Task: estimate the r2SCAN result for PtIr2O6 (No. 166) (remark: the magnetic order is undecided).
Answer: total magnetic moment per atom 0.0 Bohr magnetons per atom

Q: What does r2SCAN give for AcFe2Ge2 (No. 139)?
A: The total magnetic moment per atom is 0.0 Bohr magnetons per atom.

Q: What does r2SCAN+rVV10 give for Zr2MoO7 (No. 127)?
A: The total magnetic moment per atom is 0.0 Bohr magnetons per atom.

Task: estimate the r2SCAN result for NdMo2O7 (No. 136) (remark: 4f moments left out).
Answer: total magnetic moment per atom 0.0 Bohr magnetons per atom

Task: estimate the r2SCAN result for Mo4Si (R32).
Answer: total magnetic moment per atom 0.0 Bohr magnetons per atom

Q: What does r2SCAN+U give for Li9MnFe6(PO4)8 (No. 6) (remark: the magnetic order is undecided)?
A: The total magnetic moment per atom is 0.1 Bohr magnetons per atom.

Q: What does r2SCAN give for Ba3B19O7 (No. 31)?
A: The total magnetic moment per atom is 0.0 Bohr magnetons per atom.

Task: estimate the r2SCAN+U result for Ni2MoO5 (No. 40).
Answer: total magnetic moment per atom 0.0 Bohr magnetons per atom

Q: What does r2SCAN+rVV10 give for WFeBi2 (No. 156) (remark: the magnetic order is undecided)?
A: The total magnetic moment per atom is 0.7 Bohr magnetons per atom.

Q: What does r2SCAN give for CuSbSe (No. 31)?
A: The total magnetic moment per atom is 0.0 Bohr magnetons per atom.

Q: What does r2SCAN give for thulium(II) telluride (No. 194) (remark: 4f moments left out)?
A: The total magnetic moment per atom is 0.0 Bohr magnetons per atom.

Q: What does r2SCAN give for Pd2HfO6 (No. 162)?
A: The total magnetic moment per atom is 0.0 Bohr magnetons per atom.

Task: estimate the r2SCAN+rVV10 result for Cr2GeTe3 (No. 11) (remark: the magnetic order is undecided).
Answer: total magnetic moment per atom 1.1 Bohr magnetons per atom

Task: estimate the r2SCAN+rVV10 result for BiIrO3 (Fd-3m).
Answer: total magnetic moment per atom 0.0 Bohr magnetons per atom

Task: estimate the r2SCAN+rVV10 result for RhVS3 (Pna21).
Answer: total magnetic moment per atom 0.4 Bohr magnetons per atom

Q: What does HSE06 give for BiRuO4 (No. 2)?
A: The total magnetic moment per atom is 0.0 Bohr magnetons per atom.

Q: What does r2SCAN+rVV10 give for GaAlTeS (No. 160)?
A: The total magnetic moment per atom is 0.0 Bohr magnetons per atom.

Q: What does r2SCAN+rVV10 give for Cu3Ga5P2Se6 (No. 217)?
A: The total magnetic moment per atom is 0.0 Bohr magnetons per atom.

Task: estimate the r2SCAN result for Ge3N4 (P21/m).
Answer: total magnetic moment per atom 0.0 Bohr magnetons per atom

Q: What does r2SCAN give for Ge3MoN4 (No. 164)?
A: The total magnetic moment per atom is 0.0 Bohr magnetons per atom.

Task: estimate the r2SCAN+rVV10 result for Ge2WO5 (No. 9).
Answer: total magnetic moment per atom 0.0 Bohr magnetons per atom

Q: What does r2SCAN give for AuGeNbO5 (No. 14)?
A: The total magnetic moment per atom is 0.0 Bohr magnetons per atom.

Q: What does r2SCAN+rVV10 give for GeIrF8 (No. 29) (remark: the magnetic order is undecided)?
A: The total magnetic moment per atom is 0.1 Bohr magnetons per atom.

Q: What does r2SCAN+rVV10 give for Mg3In4Te9 (No. 5)?
A: The total magnetic moment per atom is 0.0 Bohr magnetons per atom.